At the WC level, orthorhombic Ba2SrCaP2O [Immm, #71] (remark: doubtful: it includes the strain energy of another functional's geometry) shows an energy of mixing ΔE_mix (reference states: Ba2Sr2P2O and Ba2Ca2P2O, both in space group I4/mmm) of 10.68 meV/atom.